With MACE-MPA-0 (machine-learned potential), we obtain for a neutral missing palladium atom in Mg3Pd in No. 185 (24-atom host supercell, Mg-rich regime) a formation energy of 0.57 eV.